{"formula": "rhombohedral La2FeSnO6", "sg": "R-3, #148", "case": "(11-20) slab, 11.6 Å film", "xc": "r²SCAN", "remark": "not the ground state", "mean distance to the nearest neighbour [Å]": 2.060, "distance between the film's outermost nuclei [Å]": 10.80, "shortest distance between two atoms [Å]": 1.876}
{"formula": "ScTeSe4", "sg": "C2/m", "case": "sheet, 2 layers", "xc": "mBEEF", "work function [eV]": 6.24}
{"formula": "tetragonal CaPt4Si2", "sg": "P42/mnm, #136", "case": "neutral Pt-on-Si antisite defect (PtSi), 28-atom cell", "xc": "PBEsol", "density of states within about 0.4 eV of the Fermi level [states/eV per atom]": 0.419}
{"formula": "rhombohedral Sc4Pd2Al", "sg": "R-3m, #166", "case": "(0001) slab, 7.3 Å film", "xc": "rev-vdW-DF2", "work function [eV]": 2.89}
{"formula": "Nb6Si5", "sg": "C2/c", "case": "neutral Si vacancy (next to 8 Nb and 2 Si), 44-atom cell", "xc": "HSEsol", "density of states within about 0.4 eV of the Fermi level [states/eV per atom]": 0.417}
{"formula": "orthorhombic Mg3Pd5AuZn3", "sg": "Imm2, #44", "xc": "r²SCAN", "formation energy [eV/atom]": -0.63}
{"formula": "cubic TaSn", "sg": "P213, #198", "case": "(001) slab, 13.5 Å film", "xc": "LDA", "remark": "doubtful: it includes the strain energy of another functional's geometry", "surface energy [J/m2]": 1.63}
{"formula": "monoclinic Na3LiNpO5", "sg": "Cm, #8", "xc": "MACE-MPA-0 (machine-learned potential)", "bulk modulus [GPa]": 50}